Calculated properties

formula & symmetry & system & theory & remark & result \\
\hline
hexagonal Na$_3$P & - & (0001) slab, 8.8 Å thick film & HSE06@PBE & doubtful: the k-mesh, or the interpolation on it, may be too coarse & EA 1.97 eV \\
Hg4TeS3 & P-43m & - & DFT-PBEsol & - & transverse elastic wave velocity in the polycrystal 1.339 km/s; Debye temperature Θ$_D$ from the average sound velocity 148.8 K \\
PtAsBr & P3m1 & sheet, 1 layer & PBE+D3(BJ) & - & enthalpy of formation -0.23 eV/atom \\
WS$_2$ & - & S$_{W}^{0}$ defect in a sheet, supercell size: 36 atoms & DFT-HSE06 & - & ionisation energy 5.57 eV \\
Ti$_4$Nb$_3$Al$_9$ & #123 & V$_{Nb}^{0}$ defect (site 1 of 2), 32-atom supercell, referenced to the pure elements & DFT (LDA) & doubtful: it includes the strain energy of another functional's geometry & formation enthalpy 1.77 eV \\
InAlO$_3$ & #12 & Al$_{In}^{0}$ defect, 30-atom supercell, referenced to the pure elements & DFT-PBEsol & - & formation enthalpy -3.17 eV \\
FePt$_2$Ni & #123 & (110) slab, 3.8 Å thick film & DFT-PBE & - & ⟨d$_{NN}$⟩ 2.556 Å; extent of the slab's atomic coordinates along the surface normal 1.900 Å; minimum distance between any two atoms 2.473 Å \\
ordered Sn$_{0.5}$Ge$_{0.5}$Se$_2$ & #10 & two-dimensional structure, 1L & DFT (LDA) & - & EA 5.80 eV \\